{"compound": "α-cristobalite SiO2(101) with 4.9 single silanols per nm²", "system": "N atom (in C12H31GaN3; bonded to 2 C and Ga) of reacted Ga(NEt2)3 (turned into C12H31GaN3 (with H from the slab, on O)), coverage 0.61 per nm²", "method": "r2SCAN ΔSCF on r2SCAN+rVV10 geometries", "remark": "not checked against measurements; other products may be lower", "core-level N 1s binding-energy shift (relative to N bonded to 2 C and Ga in gaseous Ga(NEt2)3) [eV]": -0.03, "initial-state part of the N 1s shift (relative to N bonded to 2 C and Ga in gaseous Ga(NEt2)3) [eV]": 0.41, "final-state (screening) part of the N 1s shift (relative to N bonded to 2 C and Ga in gaseous Ga(NEt2)3) [eV]": -0.44}
{"compound": "(-111) face of monoclinic-phase HfO2 hydroxylated to 2.3 terminal and 2.3 bridging OH nm⁻² with 2.3 coadsorbed H2O nm⁻²", "system": "N atom (in C8H25N4Sn; bonded to 2 C and Sn, and to Hf of the surface) of reacted Sn(NMe2)4 (turned into C8H25N4Sn (with H from the slab, on Hf and O)), θ = 0.76 nm⁻²", "method": "r2SCAN ΔSCF on r2SCAN+rVV10 geometries", "remark": "not checked against measurements; other products may be lower", "ΔE_B(N 1s) vs. gas-phase Sn[N(CH3)2]4 (N bonded to 2 C and Sn) [eV]": -0.43, "N 1s XPS binding energy shift due to initial-state effects, relative to N attached to 2 C and Sn in tetrakis(dimethylamino)tin (TDMASn) vapor [eV]": 0.86, "final-state component of the N 1s XPS shift relative to N with 2 C and Sn neighbors in gaseous tetrakis(dimethylamido)tin [eV]": -1.29}
{"compound": "hydroxyl-covered α-Al2O3(0001) bearing 5.1 bridging and 5.1 terminal OH per nm²", "system": "N atom (bonded to 2 H and C, and to Al of the surface; donating an H bond to O) of intact adsorbed aniline, θ = 0.73 nm⁻²", "method": "r2SCAN ΔSCF on r2SCAN+rVV10 geometries", "remark": "not checked against measurements; at best metastable, as a reacted form is lower; a bond of the surface opens", "N 1s binding energy minus that of N bonded to 2 H and C in gas-phase aniline [eV]": 1.29, "initial-state part of the N 1s shift (relative to N bonded to 2 H and C in gaseous aniline) [eV]": 2.34, "final-state (screening) part of the N 1s shift (relative to N bonded to 2 H and C in gaseous aniline) [eV]": -1.05}
{"compound": "wurtzite AlN", "space_group": "P63mc", "system": "K on Al's site, charge -2, atom: N with 3 Al at 1.79 to 1.80 Å and 1 K at 2.37 Å, 2.4 Å from the defect", "method": "HSE06 ΔSCF on r2SCAN geometries", "remark": "such values missed their lab check", "change in nitrogen 1s binding energy from its perfect-crystal value [eV]": -2.45}
{"compound": "beta-Si3N4 (0001) (clean surface)", "system": "N atom (bonded to 2 H and N) of intact adsorbed N2H4, θ = 0.67 nm⁻²", "method": "r2SCAN ΔSCF on r2SCAN+rVV10 geometries", "remark": "not checked against measurements; the surface is metastable, as it has a lower form", "N 1s core-level shift with respect to N bound to 2 H and another N in gaseous N2H4 [eV]": 0.40, "initial-state N 1s binding energy shift with respect to N bound to 2 H and another N in gaseous N2H4 [eV]": 1.96, "relaxation contribution to the N 1s chemical shift, referenced to nitrogen bonded to 2 H and one N in the free N2H4 molecule [eV]": -1.56}